Crystal & Symmetry & Method & Remark & Energy of mixing ΔE_mix (reference states: Pd2Si and Ni2Si, both in space group P-62m) [meV per atom] \\
\hline
NiPd5Si3 & Amm2 & DFT-LDA & doubtful: it includes the strain energy of another functional's geometry & 52.85 \\